First-principles data

We ran HSE on a (11-20) slab of LiBaInCl6 in #149 (13.1 Å film) and found that its EA is 3.70 eV.
When a (001) slab of RbBeI3 in #12 (18.0 Å film) is calculated with r²SCAN, the EA is 1.30 eV.
When a sheet of Sn2S3Se in P-1 (1 layer) is calculated with r2SCAN+rVV10, the EA is 5.20 eV.
We ran GGA-PBEsol on a (11-20) slab of BaIrGaO6 in #149 (10.4 Å film) and found that its EA is 5.63 eV.
We ran GGA-PBEsol on a (11-20) slab of MgTi3O6 in #148 (10.3 Å film) and found that its EA is 3.96 eV.
We ran r²SCAN on a (010) slab of HfGeN2O in #9 (6.2 Å film) (remark: doubtful: the cells may differ in a second way, such as a distortion that only some of them made, so their differences needn't come from the stated change) and found that its EA is 3.47 eV.
We ran WC on a (11-20) slab of RbLaS2 in #166 (6.4 Å film) and found that its EA is 1.86 eV.
We ran r2SCAN+rVV10 on a (001) slab of Pb2RuBiO6 in #14 (4.2 Å film) (remark: not the ground state) and found that its EA is 4.26 eV.
We ran SG4 on a (100) slab of Lu2Te3 in #70 (8.4 Å film) and found that its EA is 3.92 eV.
We ran HSE on a (100) slab of K2CdSnS4 in #82 (18.1 Å film) and found that its EA is 3.53 eV.
We ran LDA on a (010) slab of Mg2GeSiO6 in #14 (10.1 Å film) and found that its EA is 3.78 eV.
We ran GGA-PBEsol on a (001) slab of wolframite-type NiMoO4 (9.7 Å film) (remark: not the ground state) and found that its EA is 6.10 eV.
When a (100) slab of Pb4SnSe2Te3 in #107 (6.7 Å film) is calculated with WC, the EA is 3.98 eV.
When a (11-20) slab of KHBr2 in #194 (10.2 Å film) is calculated with GGA-PBEsol, the EA is 2.01 eV.
When the point defect P(O) in a sheet of MoTlOCl4 (1 in 4) is calculated with HSE03, the EA is 5.36 eV.
When a (11-20) slab of CsMnInCl6 in #149 (9.8 Å film) is calculated with vdW-DF2, the EA is 4.66 eV.